First-principles data

Formula & Space group & Case & Method & Remark & Valence band maximum below the vacuum level [eV] \\
\hline
4H-Ge & P63/mmc & (0001) surface, 13.1 Å film, hydrogen-capped & GGA-PBE & - & 4.35 \\
WSSe & #160 & two-dimensional crystal, 3 layers thick & PBE+D3(BJ) & doubtful & 3.77 \\